First-principles data

| crystal | symmetry | theory | ΔH_f [eV atom⁻¹] |
|---|---|---|---|
| Hf3B4 | Immm | r2SCAN | -0.91 |
| Mg2SnSe4 | Pnma | r2SCAN | -1.02 |